Computed values

[r2SCAN] Ni7PdIn4 in P-6m2: heat of formation = 0.0 eV/atom
[PET-MAD-S 1.6+D3(BJ) (machine-learned potential)] C2Cl16Si6 in P-1, under 4.5 GPa pressure: average volume per atom = 20 A^3/atom
[evGW@r²SCAN] AgCdAlTe3 in Cm, -0.8% (001) biaxial strain: calculated energy band gap = 1.6 eV
[rev-vdW-DF2] AlAsSiS in P3m1, +1% (0001) biaxial strain: average electron effective mass = 0.50 mₑ